Q: What does SevenNet-l3i5 (machine-learned potential) give for LaYScAlO6 (I-4) (remark: doubtful: the cell and its end members may not have kept one structure)?
A: The enthalpy of mixing ΔH_mix from the I-42m end members LaYAl2O6 and LaYSc2O6 is 5.296 meV atom⁻¹.

Q: What does AIREBO (force field) give for a sheet of rhombohedral graphite (C) (R-3m) (2 layers) (remark: doubtful: it includes the strain energy of another functional's geometry)?
A: The cleavage energy Ecl is 0.31 J/m2.